Calculated properties

| Crystal | Case | Theory | Remark | Result |
|---|---|---|---|---|
| dried amorphous SiO2, with strained, exposed Si and 1.4 free OH per nm² | O atom (bonded to S) of intact adsorbed MeSO3H, coverage 0.69 per nm² | r2SCAN ΔSCF on r2SCAN+rVV10 geometries | not checked against measurements; one small patch, and a learned potential made the glass; the surface is metastable, as it has a lower form; at best metastable, as a reacted form is lower | O 1s core-level shift vs. S-bonded O in gaseous MeSO3H 0.51 eV; initial-state part of the O 1s shift (relative to O bonded to S in gaseous MeSO3H) 1.29 eV; final-state (screening) part of the O 1s shift (relative to O bonded to S in gaseous MeSO3H) -0.78 eV |
| bare TiN (100) substrate | N atom (in C6H18HfN3; bonded to 2 C and Hf, and to Ti of the surface; one of 2 alike) of the adsorbed product of the step Hf(NMe2)4 → Hf(NMe2)3* + NMe2*, coverage 0.86 per nm² | r2SCAN ΔSCF on r2SCAN+rVV10 geometries | not checked against measurements; the program warned about the relaxation's electronic state; the product may have lower forms; the hole is probably overscreened in this small cell | ΔBE(N 1s) vs. N bonded to 2 C and Hf in Hf(NMe2)4(g) after adding Φ of the adsorbate-free surface -0.90 eV; final-state (screening) part of the N 1s shift (relative to N bonded to 2 C and Hf in gaseous Hf(NMe2)4, after adding the adsorbate-free surface's work function) -1.94 eV |